DFT results

Formula, Space group, Theory, Remark, Mixing energy relative to RuCoNi3Al5 and RuCoPt3Al5 in the Amm2 structure [meV per atom]
RuCoNi2PtAl5, "Amm2, no. 38", PBEsol, doubtful: it includes the strain energy of another functional's geometry, 0.246